Computed values

Within r²SCAN, Cu3AgTiTe4 (space group I222) is found to have a formation energy of -0.35 eV/atom. Within r²SCAN, Fe2Pd3Pt3 (space group Fmmm) (remark: not the ground state) is found to have a formation energy of -0.24 eV/atom. Within r2SCAN+rVV10, Mo3WO8F8 (space group Imm2) is found to have a formation energy of -2.51 eV/atom. Within PET-OMat-S (machine-learned potential), Ti4VFe5 (space group P4/mmm) is found to have a formation energy of -0.36 eV/atom. Within HSE06, RbTl3La2In2O8 (space group C2/m) is found to have a formation energy of -1.77 eV/atom. La4YGa5 (space group P4/mmm) was studied in SOGGA (remark: doubtful: it includes the strain energy of another functional's geometry), where its formation energy equals -0.57 eV/atom. Cs2SeTeS (space group Cc) was studied in r²SCAN, where its formation energy equals -0.93 eV/atom. Within r²SCAN, Ta3Mo (space group P4/nmm) is found to have a formation energy of -0.10 eV/atom. AgCu9 (space group P4/m) was studied in SOGGA (remark: doubtful: it includes the strain energy of another functional's geometry), where its formation energy equals 0.04 eV/atom. Within MACE-MPA-0 (machine-learned potential), PtNiCu6 (space group C2/m) is found to have a formation energy of -0.05 eV/atom. Ca3Ni2Sn4 (space group C2/m) was studied in MACE-MPA-0 (machine-learned potential), where its formation energy equals -0.52 eV/atom. Within vdW-DF3-opt2, Y6Rh5Pd (space group Cmmm) (remark: doubtful: it includes the strain energy of another functional's geometry) is found to have a formation energy of -0.88 eV/atom. An atomically thin sheet of ordered HfSe0.5Te1.5 (space group Pm) (1 layer) was studied in rVV10, where its formation energy equals -0.77 eV/atom. Ta2CrFe2Ru (space group C2/m) was studied in mBEEF (remark: doubtful: it includes the strain energy of another functional's geometry), where its formation energy equals -0.07 eV/atom. YZrP2 (space group R-3m) was studied in PBEsol, where its formation energy equals -1.58 eV/atom. NbIr4Al5 (space group P4/mmm) was studied in optB88-vdW (remark: doubtful: it includes the strain energy of another functional's geometry), where its formation energy equals -0.78 eV/atom. Au3InSbBi (space group P2_1/m) was studied in r²SCAN (remark: doubtful: it includes the strain energy of another functional's geometry), where its formation energy equals -0.04 eV/atom. Within revTPSS, ordered Sr0.5Ca0.5Mg4Ge3 (space group I4/mmm) (remark: doubtful: it includes the strain energy of another functional's geometry) is found to have a formation energy of -0.41 eV/atom. BaAg2Ge2 (space group I4/mmm) was studied in r2SCAN+SOC, where its formation energy equals -0.36 eV/atom. CaCd2SbBr3 (space group P4/mmm) was studied in LDA, where its formation energy equals -1.07 eV/atom. Within vdW-DF, CsBaIrH6 (space group F-43m) is found to have a formation energy of -0.62 eV/atom. Within r²SCAN, VNiGa2 (space group P4/mmm) is found to have a formation energy of -0.32 eV/atom. TiNb4C4 (space group I4/m) was studied in r²SCAN, where its formation energy equals -0.79 eV/atom. Ca4Mg4Si3Ge (space group I4mm) was studied in HSE06, where its formation energy equals -0.48 eV/atom.